amorphous In-Ga-Zn oxide (In:Ga:Zn = 2:1:1), O atom (bonded to 3 In; 3.02 Å from the defect) at an O vacancy (charge 0; the missing O was bonded to 1 In, 1 Ga and 1 Zn; nearest metals Ga at 1.4 Å, In at 1.8 Å, Zn at 2.0 Å, In at 3.6 Å and In at 3.8 Å); DFT-r2SCAN (remark: not checked against measurements; a learned potential made the glass; with the core hole its sign may differ); initial-state O 1s binding-energy shift (relative to its element's mean in the defect-free film): -0.75 eV; initial-state O 1s binding-energy shift (relative to the same atom without the defect): 0.09 eV
SiMe3(NHSiMe3) adsorbed on fluorinated wurtzite ZnO(10-10), with 11.9 F per nm², coverage 0.50 per nm², intact; r²SCAN+rVV10 (remark: the surface is metastable, as it has a lower form; a bond of the surface opens); deformation energy of the surface: 0.92 eV; deformation energy of the adsorbate: 0.30 eV; interaction energy of the deformed adsorbate and surface: -2.85 eV; nonlocal dispersion term of the adsorption energy: -0.50 eV
a-SiO₂ with an OH site density of 4.1 sites/nm², reaction O-[C5H13O2Si]* + MoCl5 → O-MoCl4* + [C5H13O2Si]Cl at a full inhibitor layer of trimethoxy(propyl)silane (bound by Si(nPr)(OMe)3 + H* → SiC5H13O2* + CH4O; 2.8 per nm²), less one molecule per cell,, surface cell area 1.45 nm²; rev-vdW-DF2//r²SCAN+rVV10 (remark: not checked against measurements; one patch of a glass that a learned potential made; the slab has a lower form); transition-state energy (relative to the separated reactants): 1.35 eV; activation barrier (from the adsorbed state): 2.35 eV; reaction energy (from the separated reactants to the adsorbed products): -0.15 eV; reaction energy (from the separated reactants to the separated products): 0.23 eV
CH₃C(C)(CH₃)NH₂* → CH₃C(C)CH₃* + NH₂* on Ru(0001); optB88-vdW//rev-vdW-DF2 (remark: the same calculation in rev-vdW-DF2 missed its lab check); activation barrier from the adsorbed reactant: 0.95 eV
amorphous Ga-Zn oxide (Ga:Zn = 1:1), Ga atom (neighbours O at 1.84, 1.86, 1.89 and 1.97 Å; nearest metal Zn at 3.02 Å; 2.04 Å from the defect) at an O vacancy (charge +2; the missing O was bonded to 2 Ga and 1 Zn; nearest metals Ga at 1.9 Å, Ga at 2.0 Å, Zn at 2.2 Å, Zn at 3.1 Å and Ga at 3.2 Å); r²SCAN ΔSCF (remark: not checked against measurements; a learned potential made the glass; without the cell's charged background, about 0.2 eV higher per unit of positive charge); core-level Ga 2p binding-energy shift (relative to its element's mean in the defect-free film): 0.80 eV
H–Sr pair (neutral atoms, isolated), lowest electronic state found, head-on collision, vs. center-of-mass energy; scalar-relativistic r²SCAN (remark: not checked against measurements); distance of closest approach (at 1 eV): 1.411 Å; distance of closest approach (at 3 eV): 1.279 Å; distance of closest approach (at 10 eV): 1.033 Å; distance of closest approach (at 30 eV): 0.770 Å; distance of closest approach (at 100 eV): 0.516 Å; distance of closest approach (at 300 eV): 0.3203 Å
SiF(CH₃)₂* → Si(CH₃)₂* + F* on W(110); harmonic transition-state theory on optB88-vdW//rev-vdW-DF2 (remark: the same calculation in rev-vdW-DF2 missed its lab check on barriers); log10 of the forward rate constant in s⁻¹ (200 °C): 8.1; log10 of the forward rate constant in s⁻¹ (300 °C): 9.0; log10 of the forward rate constant in s⁻¹ (400 °C): 9.6; log10 of the backward rate constant in s⁻¹ (300 °C, per site at unit coverages): 9.4
wurtzite GaN, substitutional arsenic on the nitrogen site, 1×10²⁰ defects per cm³ in the +1 charge state, 1 unpaired spin each, without phonon-carrier scattering, isotropic average; r²SCAN + T-matrix and Boltzmann transport (remark: this method missed its lab check on dopants that give free carriers; the defect's scattering is probably a little low; leaves out scattering by the defect's spin or reorientation; rough, as its electronic state depends on the k-points; sensitive to a small gap between the defect's levels); lattice thermal conductivity at 300 K (free paths limited by boundaries to 20 nm): 14.7 W/(m K); lattice thermal conductivity at 300 K (free paths limited by boundaries to 100 nm): 29.1 W/(m K); lattice thermal conductivity at 300 K (free paths limited by boundaries to 1000 nm): 50.4 W/(m K)